DFT results

Calculations on Ti2AgYO6 (No. 31) with SevenNet-0 (machine-learned potential) yield a volume of 12 Å³/atom.

With PBE, we obtain for Co6LiP4 (No. 187) (-3% biaxial strain in the (11-20) plane, other dimensions held) a density of states within about 0.4 eV of the Fermi level of 0.546 states/eV per atom and a mean in-plane stress, positive in tension of -16.30 GPa.